{"compound": "Al3Lu", "space_group": "Pm-3m", "system": "off-stoichiometric, +0.2 at.% Al", "method": "r²SCAN + dilute-defect thermodynamics", "remark": "this method missed its lab check on diffusion in compounds; a lower path may exist", "effective diffusion activation energy at 300 °C, Lu-site vacancy mechanism, E_f + Em [eV]": 4.04, "Q_eff (300 °C, Al antisite-vacancy pair, formation + migration) [eV]": 3.71, "total effective activation energy for diffusion by vacancy pairs (divacancies) at 300 °C, formation plus migration [eV]": 3.71, "Ea = E_f + Em for diffusion by the Lu interstitial mechanism at 300 °C, effective value [eV]": 5.69}